Sc on Si's site next to a vacancy of C in 4H-SiC [P63mc] (4H polytype, charge 0, spin 1/2, on the hexagonal site of C and the quasi-cubic site of Si, about Cs symmetry, nucleus: Si with 3 C at 1.85 to 1.90 Å, 3.23 Å from the atom with the most spin, mean of 2 alike) was studied in r2SCAN on HSE06 geometries (remark: the isotropic part lacks core polarization), where its Si-29 contact hyperfine constant equals -48.0 MHz and its ²⁹Si anisotropic hyperfine parameter b (with A∥ = a + 2b) equals -8.02 MHz.
Within DD-PBE0 on HSE06 geometries, a substitutional Te impurity adjacent to a substitutional Se impurity in Si (charge +1, spin 1/2, about C3v symmetry, nucleus: Si with 3 Si at 2.33 to 2.35 Å and 1 Te at 2.57 Å, 4.83 Å from the atom with the most spin, mean of 3 alike) (remark: probably depends on the cell's size; sensitive to the k-mesh; the isotropic part lacks core polarization) is found to have a Si-29 contact hyperfine constant of -2.19 MHz and a ²⁹Si anisotropic hyperfine parameter b (with A∥ = a + 2b) of -1.35 MHz.